Fe(110) on Ga2O3(100) (β-gallia structure); r2SCAN+rVV10; interfacial distance: 2.16 Å
Hf3InB4 (P-6m2); DFT (r2SCAN); relative mass increase Δm/m_0 for the first Al uptake step: 4.7 %